Computed values

Al1 F1 H2 (P4/mmm, no. 123) / r2SCAN / density 1.947 g/cm³ / mean distance to the nearest neighbour 1.713 Å / lattice constant a 3.357 Å / lattice constant c 3.631 Å / mean distance from the Al site to its 4 nearest neighbours 1.679 Å
ordered Al1.5Ga1.5N2Sb (P3m1, no. 156) / rVV10 / density 4.970 g/cm³ / mean distance to the nearest neighbour 2.162 Å / lattice constant a 3.194 Å / lattice constant c 22.30 Å / mean distance from the Al site to its first shell of neighbours 2.639 Å